DFT results

monoclinic Ag2CuAsS4 (#7) by r²SCAN => computed electronic band gap 0.56 eV